{"formula": "Ce8CoGa3", "sg": "P63mc", "xc": "r²SCAN", "magnitude of e²qQ/h at the Ga site [MHz]": 5.31, "Ga NQR frequency ν_NQR (highest line) [MHz]": 2.66}
{"formula": "PuMn2Ba2N6", "sg": "R-3m, No. 166", "xc": "r²SCAN", "magnitude of e²qQ/h at the Mn site [MHz]": 51.8, "Mn NQR frequency ν_NQR (highest line) [MHz]": 15.5, "Vzz(N) [×10²¹ V/m²]": 3.20, "EFG asymmetry (N)": 0.44, "magnitude of e²qQ/h at the N site [MHz]": 1.58, "N NQR frequency ν_NQR (highest line) [MHz]": 1.36}
{"formula": "Ru2HfSc2", "sg": "Cmmm, No. 65", "xc": "r²SCAN", "magnitude of e²qQ/h at the Hf site [MHz]": 470, "Hf NQR frequency ν_NQR (highest line) [MHz]": 101, "Vzz(Ru) [×10²¹ V/m²]": 4.37, "EFG asymmetry (Ru)": 0.34, "magnitude of e²qQ/h at the Ru site [MHz]": 48.6, "Ru NQR frequency ν_NQR (highest line) [MHz]": 14.3}
{"formula": "Ti4C2ON", "sg": "P2/m", "xc": "r²SCAN", "magnitude of e²qQ/h at the N site [MHz]": 0.164, "N NQR frequency ν_NQR (highest line) [MHz]": 0.151}
{"formula": "TaTiO4", "sg": "Cmmm, No. 65", "xc": "r²SCAN+U", "magnitude of e²qQ/h at the Ta site [MHz]": 1892, "Ta NQR frequency ν_NQR (highest line) [MHz]": 392}
{"formula": "NbMnF6", "sg": "Fm-3m, No. 225", "xc": "r²SCAN+U", "magnitude of e²qQ/h at the Nb site [MHz]": 94.3, "Nb NQR frequency ν_NQR (highest line) [MHz]": 15.7, "Vzz(F) [×10²¹ V/m²]": 9.07, "EFG asymmetry (F)": 0.53}
{"formula": "famatinite Cu3SbS4", "sg": "I-42m", "xc": "r²SCAN", "magnitude of e²qQ/h at the S site [MHz]": 26.5, "S NQR frequency ν_NQR (highest line) [MHz]": 13.2}
{"formula": "Bi2Y6SbSe3", "sg": "C2/m, No. 12", "xc": "r²SCAN+rVV10", "magnitude of e²qQ/h at the Sb site [MHz]": 33.5, "Sb NQR frequency ν_NQR (highest line) [MHz]": 10.0}
{"formula": "CaCrO5P", "sg": "C2/c, No. 15", "xc": "r²SCAN+U", "magnitude of e²qQ/h at the Cr site [MHz]": 59.3, "Cr NQR frequency ν_NQR (highest line) [MHz]": 29.6, "Vzz(P) [×10²¹ V/m²]": -0.58, "EFG asymmetry (P)": 0.91}
{"formula": "Ru2VTi3", "sg": "P4/mmm, No. 123", "xc": "r²SCAN", "magnitude of e²qQ/h at the Ru site [MHz]": 25.5, "Ru NQR frequency ν_NQR (highest line) [MHz]": 7.64}
{"formula": "VTi8Ge2", "sg": "C2/m, No. 12", "xc": "r²SCAN", "magnitude of e²qQ/h at the Ge site [MHz]": 21.2, "Ge NQR frequency ν_NQR (highest line) [MHz]": 3.51}
{"formula": "CrKF4", "sg": "Cmcm, No. 63", "xc": "r²SCAN+U", "magnitude of e²qQ/h at the Cr site [MHz]": 22.7, "Cr NQR frequency ν_NQR (highest line) [MHz]": 11.3}